Computed values

crystal & symmetry & case & theory & remark & result \\
\hline
Ni$_{2}$Si & Pnma & B at a vacancy trap on the Ni sublattice, the lowest of the inequivalent Ni sites, B next to 8 Ni, one Si atom moved from its own site to a site of Ni & r2SCAN meta-GGA & rough, from a coarse k-mesh & relaxation volume -2.5 Å3 \\
β-Ga2O3 & C2/m & Zr on Ga's site next to interstitial O, in its lowest form at each charge & HSE06 hybrid DFT & not checked against measurements & relaxation volume for q = +1, E$_{F}$ at the VBM 15.2 Å3; relaxation volume ΔV$_{rel}$ of the +1 charge state, Fermi energy at the conduction band edge 22.6 Å3; strain derivative of the defect formation energy, dE_f/dε, for biaxial tension in the (001) plane, q = +1, E$_{F}$ at the VBM -219 meV/%; strain derivative of the defect formation energy under uniaxial tension along [100], charge state +1, Fermi level at the VBM -27 meV/% \\
rhombohedral LaAlO3 & R-3c & interstitial Ag, in the lowest form on its migration path & HSE06 hybrid DFT & rough, as the host's stress is far from linear; a rival form or path lies close; not checked against measurements & relaxation volume for q = +1, E$_{F}$ at the VBM 23.9 Å3; relaxation volume ΔV$_{rel}$ of the +1 charge state, Fermi energy at the conduction band edge 22.4 Å3 \\
ZrAl$_{3}$ & Pm$\bar{3}$m & V$_\text{Zr}$-N$_\text{i}$ associate & r2SCAN meta-GGA & - & relaxation volume in a 216-site supercell -4.4 Å3; minimum interatomic distance between the defect atom and Al 1.95 Å; d(N–vac) 1.89 Å; Bader charge of the N defect atom -2.71 e \\
rutile GeO$_{2}$ & P4$_{2}$/mnm & Rh$_\text{Ge}$, in its lowest form at each charge & HSE06 hybrid DFT & not checked against measurements & relaxation volume for q = +1, E$_{F}$ at the VBM 3.3 Å3; relaxation volume ΔV$_{rel}$ of the +1 charge state, Fermi energy at the conduction band edge 11.8 Å3 \\
monoclinic ZrO$_{2}$ & - & S$_\text{i}$, in the lowest form on its migration path & r2SCAN meta-GGA & a rival form or path lies close; not checked against measurements & relaxation volume for q = +2, E$_{F}$ at the VBM 9.7 Å3; relaxation volume ΔV$_{rel}$ of the +2 charge state, Fermi energy at the conduction band edge 10.0 Å3 \\
GaP & - & Zr$_\text{Ga}$, in its lowest form at each charge & r2SCAN meta-GGA & not checked against measurements & relaxation volume in charge state 0 13.1 Å3; lowest (most negative or least positive) strain derivative of the formation energy among defect orientations, (001) biaxial tension, q = 0 -99 meV/%; upper bound over defect orientations of the formation energy change per unit tensile biaxial strain in the (001) plane, defect charge 0 -50 meV/%; strain derivative of the defect formation energy for uniaxial stress along [110] (tensile strain positive), charge state 0, minimum over defect orientations -49 meV/%; strain sensitivity of the defect formation energy under [110] uniaxial tensile stress, signed maximum over orientations (q = 0) -24 meV/% \\
polar orthorhombic HfO$_{2}$ & Pca2$_{1}$ & H$_\text{i}$-Y$_\text{Hf}$ associate, in its lowest form at each charge & r2SCAN meta-GGA & not checked against measurements & relaxation volume in charge state 0 8.0 Å3; slope of the defect formation energy versus biaxial strain in the (001) plane (tensile positive) for charge state 0 -144 meV/%; formation energy change per unit tensile strain under [100] uniaxial stress, defect charge 0 -40 meV/% \\
alpha-quartz SiO$_{2}$ & - & N$_\text{O}$-Ga$_\text{Si}$ associate, in its lowest form at each charge & HSE06 hybrid DFT & not checked against measurements & relaxation volume in charge state 0 15.3 Å3 \\
cubic Y$_{2}$O$_{3}$ & Ia$\bar{3}$ & O$_\text{i}$-Hf$_\text{Y}$ associate, in its lowest form at each charge & HSE06 hybrid DFT & not checked against measurements & relaxation volume for q = +1, E$_{F}$ at the VBM 0.1 Å3; relaxation volume ΔV$_{rel}$ of the +1 charge state, Fermi energy at the conduction band edge 4.7 Å3; (dE_f/dε_∥)_min over orientations, (001) biaxial strain, tension positive, q = +1, E$_{F}$ = E$_{VBM}$ -42 meV/%; largest (most positive) strain derivative of the formation energy among defect orientations, (001) biaxial tension, charge state +1, Fermi level at the valence band maximum 34 meV/%; dE_f/dε for uniaxial stress ∥ [110] (ε > 0 in tension, q = +1, E$_{F}$ = E$_{VBM}$, min. over orientations) -62 meV/%; max ∂E$_{form}$/∂ε for [110] uniaxial stress, tension positive, maximum taken over orientations, charge state q = +1, ε$_{F}$ = VBM 45 meV/% \\
Si & - & C$_\text{Si}$-Au$_\text{Si}$ associate, in its lowest form at each charge & r2SCAN meta-GGA & - & relaxation volume for q = +1, E$_{F}$ at the VBM -21.7 Å3; relaxation volume ΔV$_{rel}$ of the +1 charge state, Fermi energy at the conduction band edge -24.5 Å3; strain derivative of the defect formation energy, dE_f/dε, for biaxial tension in the (001) plane, q = +1, E$_{F}$ at the VBM 166 meV/%; dE_f/dε for uniaxial stress ∥ [110] (ε > 0 in tension, q = +1, E$_{F}$ = E$_{VBM}$, min. over orientations) 6 meV/%; max ∂E$_{form}$/∂ε for [110] uniaxial stress, tension positive, maximum taken over orientations, charge state q = +1, ε$_{F}$ = VBM 149 meV/% \\
zinc-blende ZnS & F$\bar{4}$3m & Na$_\text{i}$, in the lowest form on its migration path & HSE06 hybrid DFT & not checked against measurements & relaxation volume for q = +1, E$_{F}$ at the VBM 16.1 Å3; relaxation volume ΔV$_{rel}$ of the +1 charge state, Fermi energy at the conduction band edge 26.2 Å3 \\
β-Si3N4 & P63/m & C on Si's site next to Hf on Si's site, in its lowest form at each charge & r2SCAN meta-GGA & not checked against measurements & relaxation volume for q = -1, E$_{F}$ at the VBM 6.3 Å3; relaxation volume ΔV$_{rel}$ of the -1 charge state, Fermi energy at the conduction band edge 4.0 Å3 \\
OsSi & Pm$\bar{3}$m & V$_\text{Si}$-N$_\text{i}$ associate & r2SCAN meta-GGA & - & relaxation volume in a 216-site supercell 1.3 Å3; minimum interatomic distance between the defect atom and Si 1.72 Å; d(N–vac) 1.60 Å; Bader charge of the N defect atom -1.60 e \\
4H-SiC & - & B$_\text{Si}$-Al$_\text{Si}$ associate, in its lowest form at each charge & r2SCAN meta-GGA & not checked against measurements & relaxation volume for q = -1, E$_{F}$ at the VBM -0.1 Å3; relaxation volume ΔV$_{rel}$ of the -1 charge state, Fermi energy at the conduction band edge -0.5 Å3; strain derivative of the defect formation energy, dE_f/dε, for biaxial tension in the (001) plane, q = -1, E$_{F}$ at the VBM 13 meV/%; dE_f/dε for uniaxial stress ∥ [100] (ε > 0 in tension, q = -1, E$_{F}$ = E$_{VBM}$, min. over orientations) -8 meV/%; max ∂E$_{form}$/∂ε for [100] uniaxial stress, tension positive, maximum taken over orientations, charge state q = -1, ε$_{F}$ = VBM 33 meV/% \\
rutile SnO$_{2}$ & P4$_{2}$/mnm & Ni$_\text{Sn}$, in its lowest form at each charge & DD-r²SCAN & not checked against measurements & relaxation volume for q = -2, E$_{F}$ at the VBM 1.2 Å3; relaxation volume ΔV$_{rel}$ of the -2 charge state, Fermi energy at the conduction band edge -16.0 Å3 \\
V$_{2}$N & P$\bar{3}$1m & B at a vacancy trap on the V sublattice, B next to 1 N & r2SCAN meta-GGA & rough, from a coarse k-mesh & relaxation volume -0.4 Å3 \\
wurtzite AlN & P63mc & Mg on Al's site next to Zn on Al's site, in its lowest form at each charge & HSE06 hybrid DFT & not checked against measurements & relaxation volume for q = -1, E$_{F}$ at the VBM 8.8 Å3; relaxation volume ΔV$_{rel}$ of the -1 charge state, Fermi energy at the conduction band edge 1.8 Å3; strain derivative of the defect formation energy, dE_f/dε, for biaxial tension in the (001) plane, q = -1, E$_{F}$ at the VBM -343 meV/%; dE_f/dε for uniaxial stress ∥ [100] (ε > 0 in tension, q = -1, E$_{F}$ = E$_{VBM}$, min. over orientations) -125 meV/%; max ∂E$_{form}$/∂ε for [100] uniaxial stress, tension positive, maximum taken over orientations, charge state q = -1, ε$_{F}$ = VBM -120 meV/% \\
Al6Re & Cmcm & interstitial C next to a vacancy of Re & r2SCAN meta-GGA & a host atom left its site as it relaxed; may depend on the cell's size & relaxation volume in a 224-site supercell -1.4 Å3; minimum interatomic distance between the defect atom and Al 2.00 Å; d(C–vac) 1.89 Å \\
CaF$_{2}$ & Fm$\bar{3}$m & Ge$_\text{i}$, in the lowest form on its migration path & r2SCAN meta-GGA & not checked against measurements & relaxation volume in charge state 0 34.4 Å3 \\
Mo$_{2}$C & Pbcn & Cl hopping between interstitial positions, at the highest saddle for diffusion within the (010) plane, Cl next to 6 Mo and 4 C, host C displaced off the lattice sites & r2SCAN meta-GGA & rough, from a coarse k-mesh & relaxation volume 17.6 Å3 \\
InP & - & Sn$_\text{In}$-P$_\text{In}$ associate, in its lowest form at each charge & r2SCAN meta-GGA & - & relaxation volume for q = +1, E$_{F}$ at the VBM -9.4 Å3; relaxation volume ΔV$_{rel}$ of the +1 charge state, Fermi energy at the conduction band edge 4.3 Å3; (dE_f/dε_∥)_min over orientations, (001) biaxial strain, tension positive, q = +1, E$_{F}$ = E$_{VBM}$ 26 meV/%; largest (most positive) strain derivative of the formation energy among defect orientations, (001) biaxial tension, charge state +1, Fermi level at the valence band maximum 42 meV/%; dE_f/dε for uniaxial stress ∥ [110] (ε > 0 in tension, q = +1, E$_{F}$ = E$_{VBM}$, min. over orientations) -23 meV/%; max ∂E$_{form}$/∂ε for [110] uniaxial stress, tension positive, maximum taken over orientations, charge state q = +1, ε$_{F}$ = VBM 51 meV/% \\
Ge & - & H$_\text{i}$-V$_\text{Ge}$ associate, in its lowest form at each charge & r2SCAN meta-GGA & the spin is unsure & relaxation volume for q = -1, E$_{F}$ at the VBM -9.3 Å3; relaxation volume ΔV$_{rel}$ of the -1 charge state, Fermi energy at the conduction band edge -16.8 Å3; strain derivative of the defect formation energy, dE_f/dε, for biaxial tension in the (001) plane, q = -1, E$_{F}$ at the VBM 54 meV/%; dE_f/dε for uniaxial stress ∥ [110] (ε > 0 in tension, q = -1, E$_{F}$ = E$_{VBM}$, min. over orientations) 0 meV/%; max ∂E$_{form}$/∂ε for [110] uniaxial stress, tension positive, maximum taken over orientations, charge state q = -1, ε$_{F}$ = VBM 53 meV/% \\
GaN & - & H$_\text{i}$-Ca$_\text{Ga}$ associate, in its lowest form at each charge & HSEsol & not checked against measurements & relaxation volume for q = +1, E$_{F}$ at the VBM 13.3 Å3; relaxation volume ΔV$_{rel}$ of the +1 charge state, Fermi energy at the conduction band edge 19.2 Å3; strain derivative of the defect formation energy, dE_f/dε, for biaxial tension in the (001) plane, q = +1, E$_{F}$ at the VBM -314 meV/%; dE_f/dε for uniaxial stress ∥ [100] (ε > 0 in tension, q = +1, E$_{F}$ = E$_{VBM}$, min. over orientations) -107 meV/%; max ∂E$_{form}$/∂ε for [100] uniaxial stress, tension positive, maximum taken over orientations, charge state q = +1, ε$_{F}$ = VBM -102 meV/% \\